DFT results

rock-salt VC [Fm-3m], +3.38% shear strain between [110] and [001]
functional: PET-OMat-S (machine-learned potential)
lowest optical phonon frequency at Γ (imaginary shown as negative): 555.2 cm-1

strontium aluminum oxide Sr₃Al₂O₆ [I4/mmm]
functional: r2SCAN meta-GGA
formation energy: -3.22 eV atom⁻¹
experiment: Sr3Al2O6 (Pa-3): formation enthalpy -844.79 kcal/mol, or -3.3303 eV/atom (298 K)

PbNa₂GeSe₄ [Cm], (010)-plane biaxial strain: +2.25%
functional: HSE06 hybrid DFT
remark: without LO-TO splitting
highest optical phonon frequency at Γ: 279 cm-1

Sr4Sb2O [I4mm]
functional: PET-OMAD-S (machine-learned potential)
V/N: 29.7 Å³/atom

GePb₃C₃Sn [Pmm2]
functional: rVV10
V/N: 22.2 Å³/atom

Hf₃ON [R3m]
functional: r2SCAN meta-GGA
ρλ along the c-axis: 8.338 10⁻¹⁶ Ω m²

CaZrCo₂ intermetallic [P4/mmm], at the lattice parameters of CaZrIr₂
functional: vdW-DF-cx
remark: doubtful
average Fermi velocity: 2.834 10⁵ m/s

silver sodium bismuth bromide AgNa₂BiBr₆ [R3]
functional: PET-MAD-S 1.6 (machine-learned potential)
Hill shear modulus: 6.69 GPa
E_Hill: 18.29 GPa
elastic stiffness coefficient c11: 31.54 GPa
elastic stiffness coefficient c12: 18.35 GPa
elastic stiffness coefficient c13: 18.92 GPa
elastic stiffness coefficient c33: 30.62 GPa